DFT results

r2SCAN gives interstitially dissolved N at the [1-10] symmetric tilt Σ3 (112) grain boundary in CsCl-type IrAl (most stable solute configuration, Γ = 1/0.88 atoms/nm²) a solute-to-nearest-Al distance for the N solute of 1.90 Å, a solute-to-nearest-Ir distance for the N solute of 2.05 Å, a Bader charge on the N solute atom of -1.99 e and a Voronoi volume of the N solute of 8.7 Å³.
r2SCAN gives interstitial N at the metastable form of the coincidence interface of RuAl(110) with O-terminated α-quartz SiO2(0001) (most stable site, one solute atom per 1.26 nm², matched at 10:6 surface cells, rotated by 0°, SiO2 strained by 1.1% and -1%) (remark: an idealized interface, with no sites tried inside the SiO2; the partner has distorted; the clean interface may be only metastable; may not be fully relaxed; the host has moments that may be an artifact; the interface was relaxed in a higher electronic state) a solute-to-nearest-Al distance for the N solute of 1.85 Å, a solute-to-nearest-Ru distance for the N solute of 1.90 Å, a Bader charge on the N solute atom of -1.35 e and a Voronoi volume of the N solute of 12.2 Å³.